{"formula": "monoclinic NbSe₂", "sg": "C2/m", "xc": "rVV10", "density of states within about 0.4 eV of the Fermi level [states/eV per atom]": 0.577, "highest zone-centre vibration of the computed cell [cm⁻¹]": 288.5}
{"formula": "orthorhombic Ba₆Ca₂SrZn₃", "sg": "Cmm2", "case": "+1.5% (001) biaxial strain", "xc": "PBEsol", "density of states within about 0.4 eV of the Fermi level [states/eV per atom]": 1.186, "mean in-plane stress, positive in tension [GPa]": 0.470}